HfZr3 (#59) by r2SCAN => perceptual lightness L* 83, CIE 1976 a* coordinate -2, colour coordinate b* 1, colour coordinate C* (CIELAB) 3
Sc3Mg2Pt3 (#193) by r2SCAN => perceptual lightness L* 78, CIE 1976 a* coordinate 4, colour coordinate b* 10, colour coordinate C* (CIELAB) 11